crystal & space group & case & functional & remark & result \\
\hline
amorphous phase of In-Ga-Zn-O with 2:1:1 cation stoichiometry & - & Ga atom (bonded to 4 O; 3.97 Å from the defect) at an O vacancy holding one H (charge +1; as H on metal; the missing O was bonded to 2 In, 1 Ga and 1 Zn; nearest metals In at 2.1 Å, Zn at 2.2 Å, In at 2.2 Å, Ga at 2.5 Å and Zn at 3.0 Å) & r²SCAN & not checked against measurements; a learned potential made the glass; without the cell's charged background, about 0.2 eV higher per unit of positive charge; with the core hole its sign may differ & Ga 1s XPS binding energy shift (initial-state approximation) referenced to the mean of all Ga sites in the defect-free film 0.18 eV; initial-state Ga 1s core-level binding energy shift relative to the same atom in the defect-free structure -0.03 eV \\
amorphous InGaZnO4 of low density (4.75 g/cm³) & - & O atom (bonded to 2 In and 1 Ga; 2.88 Å from the defect) at interstitial H (charge -1; as H on metal; nearest metals Ga at 1.6 Å, Ga at 2.0 Å, Ga at 2.8 Å, Zn at 3.3 Å and In at 3.4 Å) & LAK on r2SCAN geometries & such values missed their lab check; a learned potential made the glass; usually not the lowest form at this charge & C_Q(¹⁷O) 4.16 MHz \\
neutral Si atom interacting with a neutral Sc atom in vacuum & - & lowest potential curve found, separated-atom asymptote set to zero & scalar-relativistic Hartree-Fock & not checked against measurements & V(r = 0.45 Å) 915.1 eV; V(r = 0.5 Å) 681.1 eV; V(r = 0.6 Å) 408.6 eV; V(r = 0.7 Å) 267.9 eV; V(r = 0.8 Å) 182.2 eV; V(r = 0.9 Å) 121.4 eV \\
gas-phase ligand-exchange reaction MoOCl$_4$ + SiH$_2$I$_2$ → MoOCl$_3$I + SiH$_2$ClI & - & - & PW6B95-D3(BJ)//ωB97X-D3(BJ) & not checked against measurements & ΔH$_{rxn}$ at 298 K -17.0 kJ mol⁻¹ \\
wz-AlN with a cation-site Lu concentration of 16.7% & - & (0001) epitaxial film, biaxial strain of +1%, alloy modelled by one Al$_{40}$Lu$_8$N$_{48}$ SQS, spatially uniform P reversal passing through hexagonal BN-like layers & PBEsol & not checked against measurements & ferroelectric switching barrier 273.2 meV per formula unit; end-point energy difference of the switching path (final minus initial) at fixed dopant arrangement 2.0 meV per formula unit; spontaneous polarization P$_s$ (half the switched charge along c) 115.2 μC/cm² \\
an O vacancy near the interface of amorphous Al2O3 on β-Ga2O3(-201) & - & 3.4 Å into the amorphous Al2O3 from interface 2, at a site bonded to 3 Al & HISS & one site in one model; a nearby site is lower; a lower state of another sort isn't counted; a lower structure may be missing; the same calculation in HSE06 missed its lab check & (+2/0) trap energy level above the β-Ga$_2$O$_3$ valence band (E$_T$ − E$_V$) 5.08 eV \\
amorphous In-Ga-Zn oxide (In:Ga:Zn = 2:1:3) & - & O atom (of a hydroxyl; neighbours Zn at 2.01 Å (which has 4 O), Ga at 2.19 Å (5 O), In at 2.21 Å (6 O); H at 0.980 Å; 0.98 Å from the defect) at interstitial H (charge +1; as a hydroxyl; nearest metals Zn at 2.3 Å, In at 2.3 Å, Zn at 2.4 Å, Ga at 2.7 Å and Zn at 3.0 Å) & LAK on r2SCAN geometries & such values missed their lab check; a learned potential made the glass & C_Q(¹⁷O) -5.32 MHz; quadrupole asymmetry parameter η 0.39 \\
iridium & Fm$\bar{3}$m & Ag_Ir at the (111) intrinsic stacking fault & RPBE on r2SCAN geometries & not checked against measurements & E$_{seg}$ at the site nearest the fault plane, negative for binding -0.231 eV \\
surface reaction Mo(cyclo[CCHCHCHCHCH])_ads → Mo_ads + cyclo[CCHCHCHCHCH]_ads on Mo(321) & - & - & harmonic transition-state theory on optB88-vdW//rev-vdW-DF2 & the same calculation in rev-vdW-DF2 missed its lab check on barriers; the barrier may be far too high, as the path may not begin at the reactant's lowest pose & log10 of the forward rate constant in s⁻¹ at 200 °C -1.9; log10 of the forward rate constant in s⁻¹ at 300 °C 0.6; log10 of the forward rate constant in s⁻¹ at 400 °C 2.4; log10(k$_{rev}$/s⁻¹) at 300 °C, per site at unit coverages 3.2 \\
amorphous Zn2SiO4 & - & reaction Zn-O + H2O → Zn-OH + H-O of one molecule with one Zn-O bond, at one 2.07 Å bond picked as typical, with the attacked Zn bonded to 5 O, and the leaving O to 1 Si and 3 Zn at angles of 96°, 117° and 121° to the bond & r2SCAN+rVV10 & barely checked against measurements; a learned potential made the glass; other bonds change too; probably about 0.2 eV too low, to judge by coupled cluster on molecules; the search is unsure in glasses with a metal; a higher saddle may lie on the way & transition-state energy relative to the gas-phase molecule and pristine glass 1.13 eV; E$_{act}$ with respect to the molecule's most favorable state next to the bond 0.65 eV \\
Si(111), with one H on each top Si atom & - & etch step (*Si)3SiBr + Br(g) → (*Si)2SiBr2 + *Si• (Br• breaking the Si-Si back bond), 1.15 nm² cell & rev-vdW-DF2//r2SCAN+rVV10 & r2SCAN+rVV10 missed its lab check on barriers; a barrierless path may exist; its electronic state is in doubt; semilocal DFT tends to lower or remove radicals' barriers; the etchant has already bound at the start; the saddle covers only part of the step; the saddle may be that of another motion & reverse reaction barrier -0.02 eV \\
surface step TiBr$_2$* + H* ⟶ TiBr* + HBr* on C54-type TiSi$_2$(111) terminated by Si & - & - & optB88-vdW//rev-vdW-DF2 & this method puts whole depositions too far uphill & ΔE$_{rxn}$ (species adsorbed separately) 1.34 eV \\
the reaction Ru(CH2CHCHCH2)(CO)3(g) + 4 O2(g) → Ru(s) + 4 CO2(g) + 3 CO(g) + 3 H2(g) & - & - & optB88-vdW//rev-vdW-DF2 & this method missed its lab check, putting depositions too far uphill & reaction energy without zero-point or thermal corrections -13.62 eV; Δ$_r$G at 200 °C, p$_i$ = 1 bar for every gas -17.17 eV; Δ$_r$G at 300 °C, p$_i$ = 1 bar for every gas -17.79 eV; Δ$_r$G at 400 °C, p$_i$ = 1 bar for every gas -18.41 eV \\
gas-phase reaction Si(NMe2)3(NEtMe) → Si(NMe2)2(NEtMe) + NMe2 & - & - & CCSD(T)//PBE0-D3(BJ) & not checked against measurements & BDE at 298 K 418.6 kJ mol⁻¹ \\
Zn/Sn co-substituted wurtzite GaN with cation-site fractions of 16.7% Zn and 16.7% Sn & - & zero external stress, random alloy modelled by one Ga$_{32}$Zn$_8$Sn$_8$N$_{48}$ SQS & r²SCAN & not checked against measurements & stiffened longitudinal acoustic velocity along c 7.42 km/s \\
(001) SnF$_4$ surface & - & reaction Sn(CH3)4* → Sn vacancy + Sn(CH3)4(g) at a top Sn atom (originally bonded to 6 F), 1.65 nm² surface cell & RPBE//r2SCAN+rVV10 & not checked against measurements; a state is an ion pair, not a neutral adsorbed molecule; a state may be metastable & energy required for desorption of the etch product 0.70 eV \\
Ba-substituted m-phase ZrO$_2$ (P21/c) with a Ba cation fraction of 3.12% and a compensating O-vacancy fraction of 1.56% & - & +3% biaxial strain relative to the polar phase's (111) plane, lowest-energy orientation for this phase, one Zr$_{31}$BaO$_{63}$ SQS cell & r2SCAN+rVV10 & - & effective coordination number (ECN) of Ba 6.2; d$_{mean}$(Ba), bond length 2.587 angstrom; effective coordination number (ECN) of Zr 6.6; d$_{mean}$(Zr), bond length 2.142 angstrom; effective coordination number (ECN) of O 3.3; d$_{mean}$(O), bond length 2.142 angstrom \\
Ti single atom on pristine 1H-phase MoSe$_2$ monolayer, free-standing & - & - & HSE06+rVV10 on r2SCAN+rVV10 geometries & the same calculation in r2SCAN+rVV10 missed its lab check; a lower state that displaces an atom of the sheet isn't counted & binding energy at the global-minimum site with respect to the free atom, positive if bound 2.71 eV \\
a-SiO$_2$ with a surface OH coverage of 4.1 per nm² & - & reaction O-H* + Si3H8 → O-SiH(SiH3)2* + H2, A = 1.45 nm², P = 10 Pa & transition-state theory on r2SCAN+rVV10 & this method missed its lab check on sticking probabilities; one patch of a glass that a learned potential made; the slab has a lower form & log10 of the net rate per site in s⁻¹ at 150 °C, ignoring competing reactions -11.9; log10 of the net rate per site in s⁻¹ at 250 °C, ignoring competing reactions -9.9; log10 of the net rate per site in s⁻¹ at 350 °C, ignoring competing reactions -8.5; log10 of the net rate per site in s⁻¹ at 450 °C, ignoring competing reactions -7.5 \\
bilayer heterojunction with a HfSe$_2$ top layer and a polar CuInP$_2$Se$_6$ bottom layer & - & √3×√3 HfSe$_2$ on the Cu side of the 1×1 polar layer, rotated 30°, polar layer strained to match and polarized toward the interface & rev-vdW-DF2 & not checked against measurements & interlayer adhesion energy 19.44 meV Å⁻²; interlayer distance between facing atomic planes 3.120 angstrom; electrostatic potential difference (top vacuum minus bottom vacuum) 0.219 V \\
Si(OSiH$_3$)(OH)F–OSiH$_3$ + H2O (aqueous Si–O cleavage assisted by H$_3$PO$_4$, SiO$_2$ cluster model) & - & associative attack at 1 molar etchant, with 3 more water molecules included explicitly & ωB97M-V/C-PCM//B3LYP-D4 & this method missed its lab check & ΔG(separated reactants → product complex) at 25 °C 30.6 kJ mol⁻¹ \\
wz-GaN with a cation-site In concentration of 33.3% & - & (0001)-oriented film at +1% biaxial strain, single Ga$_{32}$In$_{16}$N$_{48}$ special quasirandom structure, monodomain & PBEsol & not checked against measurements & elastic tensor component C$_{11}$ 274 GPa; elastic tensor component C$_{12}$ 107 GPa; elastic tensor component C$_{13}$ 90 GPa; elastic tensor component C$_{33}$ 294 GPa; elastic tensor component C$_{44}$ 74 GPa \\
wurtzite AlN with Ca on 8.33% of the cation sites and Zr on 8.33% of the cation sites & - & stress-free, one quasi-random Al40Ca4Zr4N48 cell & HSE06 & the same calculation in r2SCAN+rVV10 missed its lab check & optical dielectric constant normal to the c-axis 4.52; extraordinary component of the high-frequency dielectric tensor, E ∥ c 4.72 \\
the reaction Ti(CH3CH(CH3)O)2(NH3)* → Ti(CH3CH(CH3)OH)(CH3CH(CH3)O)(NH2)* on N/Ti-terminated TiN(100) & - & - & rev-vdW-DF2 & this method puts whole depositions too far uphill & ΔE$_{rxn}$ (species adsorbed separately) 0.78 eV \\
fluorinated α-Al$_2$O$_3$(0001) with 10.2×10¹⁴ F/cm² & - & reaction Al* + 3 F* + 2 HBr(g) → Al vacancy + AlFBr2(g) + 2 HF(g) at a top Al atom (originally bonded to 3 F and 3 O), rebuilt surface structure, A$_{cell}$ = 1.37 nm² & r2SCAN+rVV10 & this method missed its lab check on which materials etch; the starting site has a lower form; the surface has many rebuilt forms, and lower ones may exist & ΔE$_{overall}$ per atom removed 5.17 eV \\
polar orthorhombic Hf$_{0.5}$Zr$_{0.5}$O$_2$ with Ti substituting for 3.12% of the cations & - & stress-free, one Zr$_{16}$Hf$_{15}$TiO$_{64}$ SQS, monodomain, 1 = long axis, 3 = polarization direction with fluorite as the nonpolar reference & r2SCAN+rVV10 & not checked against measurements & elastic tensor component C$_{44}$ 92 GPa; elastic tensor component C$_{55}$ 90 GPa; elastic tensor component C$_{66}$ 132 GPa \\
tungsten & Im$\bar{3}$m & one oxygen atom captured by a single vacancy, O coordinated by 5 W, vacancy formation energy included, O referenced to gas-phase O$_2$ & PBEsol on rescaled r2SCAN geometries & not checked against measurements & dissolution energy neglecting zero-point vibrations 0.91 eV; dissolution energy with r2SCAN zero-point correction 0.93 eV \\
Ga-Zn-O in the amorphous phase (Ga:Zn at. ratio 1:2) & - & O atom (bonded to 1 Ga and 3 Zn; 3.15 Å from the defect) at interstitial H (charge -1; as H on metal; nearest metals Zn at 1.7 Å, Zn at 1.7 Å, Zn at 2.8 Å, Ga at 2.8 Å and Zn at 3.1 Å) & r²SCAN & such values missed their lab check; a learned potential made the glass; usually not the lowest form at this charge; the sign means little, as η is near 1 & C_Q(¹⁷O) -2.78 MHz; quadrupole asymmetry parameter η 0.99 \\
a-Si$_3$N$_4$ slab terminated by NH$_2$ (4.3 nm⁻²) and NH (4.3 nm⁻²) & - & reaction C6H4N3* + H2O → benzotriazole + OH* at a full inhibitor layer of benzotriazole (bound by benzotriazole + NH2* → C6H4N3* + NH3; 3.4 per nm²), A = 1.16 nm², P = 10 Pa & transition-state theory on rev-vdW-DF2//r2SCAN+rVV10 & r2SCAN+rVV10 missed its lab check on layers' densities and losses; its edge-sharing tetrahedra may be unusually reactive; one patch of a glass that a learned potential made; the loss may only thin the layer; the saddle covers only part of the step; the slab has a lower form; the top comes before the co-reactant splits & log10 of the net rate per site in s⁻¹ at 150 °C, ignoring competing reactions -14.4; log10 of the net rate per site in s⁻¹ at 250 °C, ignoring competing reactions -11.7; log10 of the net rate per site in s⁻¹ at 350 °C, ignoring competing reactions -9.8; log10 of the net rate per site in s⁻¹ at 450 °C, ignoring competing reactions -8.4 \\
MnP-type palladium monosilicide & - & structure optimized with r2SCAN, axes chosen so that c > a > b & r2SCAN + Boltzmann transport with a constant relaxation time & this method missed its lab check on Hall coefficients for a constant mean free path & ordinary R$_H$ at 295 K (H ∥ a, low-field limit, negative if electron-like) 0.547 ×10⁻¹⁰ m³/C; 295 K ordinary Hall coeff. (low field, B along b, − for electrons, + for holes) -3.00 ×10⁻¹⁰ m³/C; ordinary part of the weak-field Hall coefficient at 295 K for H//c (R$_H$ < 0 if electron-like) 0.553 ×10⁻¹⁰ m³/C; orientation-averaged normal Hall coefficient at 295 K (low field, negative for n-type conduction) -0.632 ×10⁻¹⁰ m³/C \\
amorphous phase of In-Ga-Zn-O with 4:2:3 cation stoichiometry & - & O atom (bonded to 2 In and 1 Zn; 3.26 Å from the defect) at an O vacancy (charge +2; the missing O was bonded to 1 In, 1 Ga and 1 Zn; nearest metals Zn at 2.1 Å, Ga at 2.4 Å, In at 2.5 Å, In at 3.0 Å and Zn at 3.0 Å) & LAK on r2SCAN geometries & such values missed their lab check; a learned potential made the glass & C_Q(¹⁷O) 5.21 MHz \\
2H-WS2 (P63/mmc) with As on 1.56% of the S sites (5.7×10²⁰ cm⁻³) & - & bulk layered crystal, periodic array of neutral dopants, at the undoped r2SCAN+rVV10 lattice, no spin-orbit coupling & HSE06 on r2SCAN+rVV10 geometries & not checked against measurements & host-core-aligned shift of the valence band maximum (VBM) with doping 0.116 eV; valence-band-edge spectral weight after doping 97 %; As character of the VBM 1.6 %; dopant-induced CB edge shift (host-core reference) 0.018 eV; spectral weight retained by the conduction band edge 98 %; As contribution to the conduction band minimum 0.3 % \\